Computed values

α-cristobalite SiO2(101) with 4.9 single silanols per nm², band of the wag of OH2 bonded to Mg (mixed with the rock of OH2 bonded to Mg; skeletal bend at Si bonded to four O; one mode per cell) at the reacting site before the step Mg-O-H* + HfCl4 → Mg-O-HfCl3* + HCl (earlier: MgCp2 binds at O-H and loses Cp as CpH, then H2O replaces the grafted group's Cp with OH, releasing CpH), 1.6 nm² cell | r2SCAN+rVV10 (remark: such values missed their lab check in r2SCAN+rVV10; other bonds also changed, which the equation doesn't show) | band position (harmonic approximation) 844 cm-1